Formula; Space group; Method; Result
KB5O7(OH)2·H2O; P21/c; r2SCAN+rVV10; "average Bader volume per K atom 19.3 Å3; average Bader volume per H atom 1.6 Å3; average Bader volume per B atom 1.4 Å3; average Bader volume per O atom 16.1 Å3"
As2O3; P21; r2SCAN+rVV10; "average Bader volume per As atom 17.2 Å3; average Bader volume per O atom 15.1 Å3"
LaAg2Sb2; Cmcm; r2SCAN+rVV10; "average Bader volume per La atom 22.8 Å3; average Bader volume per Ag atom 19.1 Å3; average Bader volume per Sb atom 30.9 Å3"
CoPt12Sn3; P4/mmm; r2SCAN; "average Bader volume per Co atom 9.9 Å3; average Bader volume per Pt atom 17.0 Å3; average Bader volume per Sn atom 13.5 Å3"
MgRhIn5; P4/mmm; r2SCAN; "average Bader volume per Mg atom 7.6 Å3; average Bader volume per Rh atom 21.6 Å3; average Bader volume per In atom 25.7 Å3"
BaPmAgTe3; Cmcm; r2SCAN+rVV10; "average Bader volume per Ag atom 22.5 Å3; average Bader volume per Ba atom 28.5 Å3; average Bader volume per Pm atom 20.4 Å3; average Bader volume per Te atom 42.1 Å3"
SnSb3(PO4)4; Pm; r2SCAN; "average Bader volume per Sn atom 18.1 Å3; average Bader volume per Sb atom 19.2 Å3; average Bader volume per P atom 2.8 Å3; average Bader volume per O atom 15.3 Å3"
Nb2PdTe5; C2/m; r2SCAN+rVV10; "average Bader volume per Pd atom 20.1 Å3; average Bader volume per Nb atom 15.5 Å3; average Bader volume per Te atom 30.8 Å3"